DFT results

Calculations on PdMnGe(10-10) surface (P-62m) (film 10.1 angstroms in thickness) with DFT-PBEsol yield a net moment of 1.18 μB per atom. With DFT-PBE, we obtain for ZnSiN₂(11-20) surface (P3m1) (film 9.1 angstroms in thickness) (remark: doubtful: it includes the strain energy of another functional's geometry) a surface energy of 0.90 J/m². Calculations on a neutral Ti vacancy (site 2 of 2) in NbTi₂HfN₄ (Pmm2) (supercell size: 32 atoms, reference: pure elements) with PET-OMat-S (machine-learned potential) yield a defect formation energy of 2.51 eV. Calculations on a (110) surface slab of W (thickness ≈ 9 Å, Ta substituted for the outermost W) with DFT (r2SCAN) yield a work function of 4.84 eV.